DFT results

MACE-MPA-0 (machine-learned potential) gives CsCdAs3O6 (R3) a bulk modulus B of 21 GPa.

PBEsol gives LiCN (Pnma) a bulk modulus B of 8 GPa.

PET-OMat-S (machine-learned potential) predicts that Na2PbHfSe4 (P2/m) has a bulk modulus B of 36 GPa.

PET-OMat-S (machine-learned potential) predicts that Cu5AgP (P4/mmm) has a bulk modulus B of 119 GPa.

PET-OMAD-S (machine-learned potential) gives CaCuAs (P-6m2) a bulk modulus B of 66 GPa.

r2SCAN gives WPd3 (Pm-3n) a bulk modulus B of 242 GPa.

MACE-MPA-0 (machine-learned potential) gives Rh7Sn3 (C2/m) a bulk modulus B of 189 GPa.

PBEsol predicts that V5Mo (P-3m1) has a bulk modulus B of 211 GPa.

SevenNet-l3i5 (machine-learned potential) predicts that LaAlSe3 (Pm-3m) has a bulk modulus B of 77 GPa.

PBEsol gives Ag2CdSnSTe3 (Cm) (Cm configuration, 50% heteroatomic pairs) a bulk modulus B of 47 GPa.

SevenNet-0+D3(BJ) (machine-learned potential) gives Cu2MnTiS4 (Fmm2) a bulk modulus B of 62 GPa.

HSE06 predicts that LaCr2SiGeC (P4mm) has a bulk modulus B of 124 GPa.

MACE-MPA-0+D3(BJ) (machine-learned potential) predicts that Cs2Sr2STe2 (C2/m) has a bulk modulus B of 18 GPa.

PET-OMat-S (machine-learned potential) predicts that VFe2Pd6 (Fmmm) has a bulk modulus B of 150 GPa.

PET-OMat-S (machine-learned potential) predicts that Hf2Mn6B (Fm-3m) has a bulk modulus B of 135 GPa.

rev-vdW-DF2 gives LiH3NCl (P2_1) a bulk modulus B of 17 GPa.

rev-vdW-DF2 predicts that IrSnSe4 (P2/m) has a bulk modulus B of 54 GPa.

MACE-MPA-0 (machine-learned potential) gives LuSc5Se4Te4 (P-1) a bulk modulus B of 41 GPa.

PBEsol predicts that Pd2AsTe3 (P-3m1) has a bulk modulus B of 72 GPa.

PET-OMat-S (machine-learned potential) predicts that Ba4MgIn3 (R-3m) has a bulk modulus B of 22 GPa.

MACE-MPA-0 (machine-learned potential) predicts that HgBe3S3Te (P3m1) has a bulk modulus B of 75 GPa.

Measurements on Fe0.8Ni0.2 (alloy, ε (hcp), P63/mmc) find a bulk modulus of 171.8 GPa (high-pressure phase, extrapolated to zero pressure, diamond-anvil XRD). SevenNet-l3i5 (machine-learned potential) gives Fe4Ni (I4/m) a bulk modulus B of 111 GPa.

MACE-MPA-0 (machine-learned potential) gives Ni2CuAl4 (R-3m) a bulk modulus B of 134 GPa.

PBEsol gives CrCu3 (Pm-3m) (remark: not the ground state) a bulk modulus B of 145 GPa.

SevenNet-l3i5 (machine-learned potential) gives ZrScCu (P4/nmm) a bulk modulus B of 79 GPa.

PBEsol gives AuCu2InSn4 (P-3m1) a bulk modulus B of 75 GPa.

PET-OMat-S (machine-learned potential) gives BaYCu2Si2 (P-3m1) a bulk modulus B of 61 GPa.

MACE-MPA-0 (machine-learned potential) predicts that TaNbCo4 (P-3m1) (P-3m1 configuration, 62% heteroatomic pairs) has a bulk modulus B of 216 GPa.

PET-OMat-S (machine-learned potential) gives Mn5PtPdNi3 (Amm2) a bulk modulus B of 139 GPa.

PET-OMat-S (machine-learned potential) gives CoAu4Ni2Cu (P4mm) a bulk modulus B of 153 GPa.

PET-OMat-S (machine-learned potential) predicts that Sn4PbSe5 (I4/m) has a bulk modulus B of 46 GPa.

PET-OMat-S (machine-learned potential) gives W2RuCo (P4/mmm) a bulk modulus B of 279 GPa.